{"formula": "loss of one H atom from adsorbed Mo(C2H5)Br3 to the Mo(110) surface, leaving Mo(C2H4)Br3* and H*", "xc": "RPBE//rev-vdW-DF2", "remark": "this method puts whole depositions too far uphill", "reaction energy (each species adsorbed separately) [eV]": -0.50}
{"formula": "Si(100)-(2×1), with one H on each dimer atom", "case": "surface Si atom (bonded to 3 Si, and to B of the adsorbate; level with the adsorbate-free surface's top heavy atom) beside the adsorbed product of the step Si-H* + B2H6 → Si-B2H5* + H2, coverage 0.85 per nm²", "xc": "r2SCAN on r2SCAN+rVV10 geometries", "remark": "the product may have lower forms", "Bader charge of Si (ground state) [e]": 0.55, "Bader charge of Si (with the core hole, counting its charge) [e]": -1.22}
{"formula": "CCHCCHO adsorbed on Ru(10-11)", "xc": "r2SCAN+rVV10//rev-vdW-DF2", "remark": "the same calculation in rev-vdW-DF2 missed its lab check", "formation energy (against CH4(g), H2O(g) and H2(g)) [eV]": 4.05}
{"formula": "layered hexagonal (held flat) GaN with Sc on 45.8% of the cation sites", "case": "stress-free, one quasi-random Ga26Sc22N48 cell", "xc": "DFT (PBEsol)", "remark": "not checked against measurements", "energy relative to the wurtzite phase [meV per formula unit]": 92.9}
{"formula": "chlorinated m-HfO2(-111) with 9.2 Cl/nm²", "case": "reaction Hf(NMe3)* + NMe3(g) → Hf(NMe3)2* at a top Hf atom (originally bonded to 4 O and 3 Cl), in-plane supercell area: 1.31 nm2", "xc": "r2SCAN+rVV10", "remark": "not checked against measurements; a state may be metastable; includes the strain of a crowded layer; may include a rearrangement of the surface", "reaction energy of the ligand's uptake [eV]": -0.61}
{"formula": "NiCp2 adsorbed on bare Rh(111)", "case": "molecular adsorbate, areal density 1.01 nm⁻²", "xc": "r2SCAN+rVV10", "remark": "this method missed its lab check; partly dissociated, with a bond stretched by over 18%; the clean slab may have lower forms", "adsorption energy (negative if bound) [eV]": -3.55}
{"formula": "amorphous In-Ga-Zn oxide (In:Ga:Zn = 4:1:1)", "case": "O atom (bonded to 3 In at 2.05 to 2.11 Å), defect-free, quenched sample 3", "xc": "r2SCAN with semicore states", "remark": "such values missed their lab check; a learned potential made the glass", "quadrupole coupling C_Q of ¹⁷O [MHz]": 4.67}
{"formula": "bulk InP (F-43m) in which 1.56% of the phosphorus sites are occupied by tellurium (impurity density 3.1×10²⁰ cm⁻³)", "case": "ordered neutral dopants, r2SCAN+rVV10 lattice parameters of the pristine host, spin-orbit coupling neglected", "xc": "TASK on r2SCAN geometries", "remark": "not checked against measurements", "Fermi level above the conduction band edge (undoped host with as many electrons in rigid bands) [eV]": 0.641, "density of states at the Fermi level (undoped host with as many electrons in rigid bands) [per eV per cm³]": 2.7e+21}
{"formula": "W5Si3", "sg": "I4/mcm, #140", "case": "nitrogen displaced off-center from the tungsten lattice site, W 4b site", "xc": "r2SCAN meta-GGA", "remark": "not checked against measurements; may not be converged with the cell's size", "formation energy relative to that of N's most stable site (extreme W-rich limit, where a native defect costs no energy) [eV]": 0.59, "formation energy relative to that of N's most stable site (extreme Si-rich limit, where a native defect costs no energy) [eV]": 0.00, "formation energy relative to that of N's most stable site (chemical potentials midway between their two extremes) [eV]": 0.00}
{"formula": "Al(C2H5)2Cp adsorbed on Al-terminated θ-CuAl2(001)", "xc": "rev-vdW-DF2", "shortest bond from adsorbate Al to surface Cu [Å]": 2.69, "shortest bond from adsorbate Al to surface Al [Å]": 2.70, "shortest bond from adsorbate C to surface Al [Å]": 2.06, "longest Al-C bond length within the adsorbate [Å]": 2.10, "longest C-C bond length within the adsorbate [Å]": 1.56}
{"formula": "one Li adatom on unsupported graphene with a four-atom hole (a C and its three first neighbours) whose 6 dangling bonds are each passivated by one H", "case": "adsorbed state, 74-atom supercell of the sheet", "xc": "r2SCAN+rVV10", "work function (on the atom's side) [eV]": 3.81}
{"formula": "gaseous SiEtF", "case": "name: ethylfluorosilicon", "xc": "CCSD(T)//ωB97X-D3(BJ)", "remark": "not checked against measurements", "vertical ionization energy [eV]": 8.94, "adiabatic ionization energy [eV]": 8.60, "vertical electron affinity [eV]": 0.29, "anion vertical detachment energy [eV]": 0.57}